| Crystal | Space group | Method | Calculated band gap [eV] |
|---|---|---|---|
| CsCu₂GaSe₃ (cesium copper gallium selenide) | Ama2, no. 40 | r²SCAN+rVV10 | 0.11 |
| Sr2HgSnTe4 | P4/mmm | HSE06 | 0.00 |